| compound | symmetry | system | method | remark | ¹⁷⁷Hf Fermi contact hyperfine interaction [MHz] | ¹⁷⁷Hf anisotropic hyperfine parameter b (A∥ = a + 2b) [MHz] |
|---|---|---|---|---|---|---|
| monoclinic hafnia | P21/c | H-H pair (H_i–H_i), charge -1, spin 1/2, about Ci symmetry, nucleus: Hf with 7 O at 2.05 to 2.25 Å, 4.62 Å from the atom with the most spin, mean of 2 alike | PBEsol on HSE06 geometries | hardly checked against measurements for such a metal; this charge is never the stable one; the orbital term is left out, and may be large; the isotropic part lacks core polarization | 11.5 | -0.35 |